Calculated properties

We ran MACE-MPA-0 (machine-learned potential) on Sr2NbO4 in I4/mmm and found that its lowest zone-center optical phonon frequency (negative if imaginary) is 62.18 1/cm.
We ran r2SCAN on LiFeHf2O6 in R3 and found that its lowest zone-center optical phonon frequency (negative if imaginary) is 122.6 1/cm.